{"formula": "gaseous MnCp(CO)(N2)⁻", "case": "doublet, anion of: carbonyl(cyclopentadienyl)(dinitrogen)manganese", "xc": "ωB97X-D3(BJ)", "Hirshfeld spin population on the carbonyl ligand": -0.25, "Hirshfeld spin population on the dinitrogen ligand": -0.33}